DFT results

clean Cu(111) + 13.7 H/nm², recoil ejection of Cu from the surface, kick along the outward normal to the Cu atom, which has 9 Cu-Cu and 3 Cu-H bonds to the surface and lies 0.79 Å below the highest atom, 0.66 nm² cell at 0 K, one trajectory after a recoil of 5.653 eV by r2SCAN molecular dynamics => rise of the Cu (at 130.55 fs) 3.51 Å, rise of the Cu (at 174.55 fs) 4.01 Å